Calculated properties

Crystal & Space group & System & Method & Remark & Result \\
\hline
H3PO4-mediated hydrolytic Ge–Ge scission of GeH2(OH)-GeH3, a cluster model for germanium, in water & - & adduct-free direct pathway, 1 M etchant, 3 added explicit waters & PBE0-D3(BJ)/SMD//B3LYP-D4 & this method missed its lab check; the change with temperature is unreliable; ωB97M-V's barriers for Ge and SiGe are far above those from measured etch rates & log10 of the pseudo-first-order Eyring rate constant per bond in s⁻¹ at 80 °C and 1 mol/L etchant -10.8; log10 of the pseudo-first-order Eyring rate constant per bond in s⁻¹ at 160 °C and 1 mol/L etchant -8.2 \\
adsorbed TaCl5 on fluorinated bixbyite-phase Y2O3(111) with a bridging F density of 3.1 nm⁻² & - & molecular adsorbate, areal density 0.52 nm⁻² & r2SCAN+rVV10 & - & adsorbate net charge from Bader analysis -0.36 e; ΔE_vac on adsorption 0.91 eV \\
InP & F-43m & undissociated screw dislocation, b = 1/2⟨110⟩, ξ ∥ ⟨110⟩, most favourable core geometry identified, periodic array of dipoles with cores spaced 20 Å & HSE06 on r2SCAN geometries & not checked against measurements; a split core, whose energy depends on the cell; the lowest core is split in two, so its energy depends on the cell & total dislocation energy per unit length, core plus elastic 0.667 eV/Å \\
amorphous InZnO_x (In/Zn = 2/1) & - & Zn atom (bonded to 4 O; to 5 O without the defect; 3.48 Å from the defect) at an O vacancy holding two H (charge 0; as two H on metals; the missing O was bonded to 4 In; nearest metals In at 2.1 Å, In at 2.3 Å, In at 2.4 Å, In at 2.8 Å and Zn at 3.7 Å) & r2SCAN & not checked against measurements; a learned potential made the glass; with the core hole its sign may differ & Zn 1s binding energy shift in the initial-state approximation, relative to the Zn mean in the pristine film 0.14 eV; defect-induced initial-state shift in the Zn 1s binding energy of the same atom 0.13 eV \\
gaseous GaMe2(SMe) & - & name: (methanethiolato)dimethylgallium & G0W0@ωB97X-D3(BJ)//ωB97X-D3(BJ) & not checked against measurements & binding energy of occupied level 8 counted down from the HOMO, degenerate levels counted once 22.0 eV; binding energy of occupied level 9 counted down from the HOMO, degenerate levels counted once 23.9 eV; binding energy of occupied level 10 counted down from the HOMO, degenerate levels counted once 25.7 eV \\
V_N + 2H defect close to the Si3N4/Si(001) interface & - & z = 3.7 Å into amorphous Si3N4, with z = 0 at interface 1 & r2SCAN & one site in one model; not checked against measurements & binding energy of 2 H relative to free atoms (positive = bound), in charge state 0 before and after 4.22 eV \\
the aqueous equilibrium [CeF2(H2O)6]⁺ + F⁻ ⇌ [CeF3(H2O)4] + 2 H2O & - & - & ωB97M-V/SMD//B3LYP-D4 with no outer waters & this method missed its lab check; the method's mean absolute error on like measurements is 9.3 log units & log₁₀ K_bind (25 °C) 12.6; Δ_rG⦵(25 °C) -72.0 kJ mol⁻¹ \\
fluorinated α-Al2O3(1-102), with 8.2 terminal F and 8.2 bridging F per nm² & - & recoil ejection of AlF from the surface, kick along the outward normal to the group AlF as a whole, which has 3 Al-O and 2 Al-F bonds to the surface and whose Al lies 1.57 Å below the highest atom, 1.22 nm² cell at 0 K & HSE06 on r2SCAN geometries & not checked against measurements & unrelaxed removal energy of neutral AlF (all atoms fixed) 11.24 eV \\
single Fe adatom at a type-A step edge (square microfacet) of Pd(111) & - & - & r2SCAN+rVV10 & this method missed its lab check on barriers; the adatom is metastable, as it's lower once it enters or rearranges the surface; the slab's magnetism may be an artefact & E_a for hopping on the upper terrace 0.120 eV; migration barrier along the step bottom, by hopping 0.586 eV; descent saddle-point energy for the hop mechanism, relative to the upper-edge adsorption site 0.769 eV; Ehrlich–Schwoebel barrier for hopping (step-descent saddle energy minus terrace saddle energy) 0.787 eV; exchange barrier for interlayer transport down the step, measured from the upper-edge site 0.080 eV; ΔE_ES for the exchange mechanism, E_TS(descent) − E_TS(terrace) 0.098 eV \\
an N dangling bond (backed by two Si) near the interface of nitrided SiO2 on Si(110) & - & 0.3 Å into the amorphous SiO2 from interface 2, total charge 0, reaction: N-H + H′2 → N-H′ + HH′ & r2SCAN & one path at one site in one model; the same calculation in HSE06 missed its lab check & E_a,fwd 3.24 eV; back-reaction barrier, E_b,rev 3.24 eV; ΔE_rxn 0.00 eV \\
NiSi2 & Fm-3m & silicon-site calcium, element-rich limits at μ_i = μ_i(pure element) or where a vacancy formation energy reaches zero, other compounds neglected & RPBE on r2SCAN geometries & not checked against measurements & dissolution energy of Ca from bulk Ca (Ni-rich) 0.78 eV; dissolution energy of Ca from bulk Ca (Si-rich) 1.25 eV \\
a-InGaZnO4 & - & one N2 molecule, saddle-point configuration at one amorphous cell's bottleneck, nearest atom 1.25 Å from the bottleneck center in the gas-free matrix, minimum penetrant–matrix distance N–O 2.21 Å & r2SCAN+rVV10 & a learned potential made the glass; bonds of the glass change; what the saddle joins is unconfirmed; the barrier is only a lower bound for its path; a lower path may be missing & net AIM charge on the molecule -0.14 e; separation of the bonded atoms in the molecule 1.120 Å; max. glass-atom displacement 1.58 Å; distortion energy of the glass matrix 3.10 eV; residual strain energy after gas removal 0.48 eV \\
α-cristobalite SiO2 (101) with silanol number α_OH = 4.9 nm⁻² (single silanols) & - & V atom (in ClOV; bonded to O and Cl, and to 2 O of the surface) of the adsorbed product of the step O-VOCl2* + H → O-VOCl* + HCl (earlier: VOCl3 binds at O-H and loses Cl as HCl), surface concentration Γ = 0.61 nm⁻² & PBEsol ΔSCF on r2SCAN+rVV10 geometries & its lab check passed, but had no case like this; its calibration, in a metal, may not carry over; the product may have lower forms; less sure, as electrons probably drifted into a level that the hole pulls down; about the mean of a spin-split line; less sure for a transition metal in a compound & V 2p3/2 core-level binding energy (CLBE, from the surface's pre-adsorption vacuum level, aligned to one measured peak) 521.80 eV \\
aqueous oxidation of the Si-H bond of Si(OH)-H on an edge of a ten-atom cage cut from silicon and capped with H, as on a (100) face (a cluster model of silicon) by H2O2 with F⁻ & - & 3 extra waters included explicitly, relative to the preassociated etchant at 1 M, multistep oxidation path & B3LYP-D4/C-PCM & this method missed its lab check & G(top) − G(bottom) at 25 °C for the two points that set the ωB97M-V barrier 84.9 kJ mol⁻¹ \\
reaction Rh(C2H4)2(Cp)* → Rh(cyclo[CCHCHCHCH])(C2H4)2* + H* on Rh(211) precovered with 7.9 NH per nm² & - & A = 1.78 nm² & r2SCAN+rVV10//rev-vdW-DF2 & the same calculation in rev-vdW-DF2 missed its lab check on clean surfaces' barriers; the clean surface was searched harder than the layer; the slab's lower magnetic state isn't used; it binds differently on the clean surface; the clean surface's value is doubtful & transition-state energy relative to that on the clean surface, both referenced to the gas phase 2.82 eV \\
GeLuPd & Imm2 & structure optimized with r2SCAN, axes chosen so that b > c > a & LAK + Boltzmann transport with a constant mean free path & the same calculation in r2SCAN missed its lab check; so anisotropic that a polycrystal's value can lie far from the mean & single-band carrier concentration at 295 K from the absolute value of the mean R_H 1.45 ×10²² cm⁻³; μ_Hall/ℓ (T = 295 K, MFP ℓ in nm) 1.64 cm²/Vs \\
zinc-blende AsGa & - & gallium-site tin paired with gallium-site boron, defect charge of +1 & r2SCAN & such values missed their lab check, which had only other elements; one k-point can split like atoms by about 0.3 eV & initial-state Ga 2p core-level binding energy shift relative to the pristine crystal for an atom 3.4 Å from the defect center 0.32 eV; Ga 2p binding-energy shift from the defect-free crystal in the initial-state approximation (average of 2 atoms 4.4 Å from the defect center) 0.25 eV; Ga 2p binding-energy shift from the defect-free crystal in the initial-state approximation (average of 4 atoms 5.2 Å from the defect center) 0.21 eV; initial-state Ga 2p core-level binding energy shift relative to the pristine crystal for an atom 5.9 Å from the defect center 0.19 eV \\
aqueous species Ta(C3H2O4)(C3H3O4)(OH)3⁻ & - & octahedral, singlet, ligand bound by 3 carboxyl O, protonated at carboxyl O; ligand, in any protonation state: malonate & ωB97M-V/SMD//B3LYP-D4 with 12 explicit outer waters & - & total IAO charge of the explicit outer hydration shell -0.16 e \\
HfO2 & Pca21 & hydrogen interstitial defect paired with hafnium-site aluminum, charge 0, C1 symmetry, local vibrational mode: the highest of 2, mainly a stretch of O-H & PBEsol at r2SCAN's lattice & rough, as the stretch pulls hard on its neighbours & wave number within the harmonic approximation 3205 cm^-1 \\
hydroxylated anatase TiO2(001) (4.7 terminal OH nm⁻²) & - & reaction O-H* + O-Ti(OtBu)3* → (O)2Ti(OtBu)2* + tBuOH (later ligand exchange; following O-H* + Ti(OtBu)4 → O-Ti(OtBu)3* + tBuOH; the grafted Ti is bonded to one O and one OH of the surface), surface supercell of 1.28 nm² & r2SCAN+rVV10 & - & transition-state interatomic distance of the H–O bond made in the reaction 1.20 Å; d(O–H) at the TS (bond cleaved) 1.21 Å; d(Ti–O) at the TS (bond cleaved) 1.98 Å; lower bound on the imaginary vibrational wavenumber of the transition state 482 cm^-1 \\
Si(100)-(2×1) with one OH and one H coadsorbed on each dimer in a non-alternating arrangement along the row & - & S atom (in Cl2S, which has no bond to the surface; bonded to 2 Cl) of reacted SOCl2 (split into Cl2S (with no bond to the surface) and O (on Si)), surface concentration Γ = 0.85 nm⁻² & r2SCAN ΔSCF on r2SCAN+rVV10 geometries & not checked against measurements; the surface is metastable, as it has a lower form; other products may be lower & S 2p3/2 initial-state CLS relative to the S bonded to O and 2 Cl in the free SOCl2 molecule -2.76 eV \\
amorphous InGaO_x (In/Ga = 1/5) & - & O atom (bonded to 2 In and 2 Ga; 3.27 Å from the defect) at interstitial H (charge +1; as a hydroxyl; nearest metals Ga at 2.3 Å, Ga at 2.5 Å, In at 2.5 Å, Ga at 2.6 Å and Ga at 3.0 Å) & r2SCAN & not checked against measurements; a learned potential made the glass; without the cell's charged background, about 0.2 eV higher per unit of positive charge; with the core hole its sign may differ & O 1s binding energy shift in the initial-state approximation, relative to the O mean in the pristine film -0.11 eV; defect-induced initial-state shift in the O 1s binding energy of the same atom 0.02 eV \\
MoBr4 adsorbate on Si-terminated Mo3Si(110) bearing 17.7 Mo atoms nm⁻² & - & A = 1.35 nm² & RPBE//rev-vdW-DF2 & the same calculation in rev-vdW-DF2 missed its lab check on clean surfaces; an adsorbed state may be short-lived; it may split as it lands & ΔE_ads (negative for stable adsorption) -5.23 eV \\
Si(001)-(2×1):Br & - & neutral S atom on Si's site, surface supercell of 2.36 nm² & HSE06-D3(BJ)//r2SCAN+rVV10 & r2SCAN+rVV10 missed its lab check; includes a rearrangement of the surface & ΔE(9→3) under a dimer row, negative when favorable -0.42 eV \\